Calculated properties

Task: estimate the AM05 result for rhombohedral CLi<sub>4</sub>SeTl<sub>2</sub> in R-3m.
Answer: density of states within about 0.2 eV of the Fermi level 0.259 states/eV per atom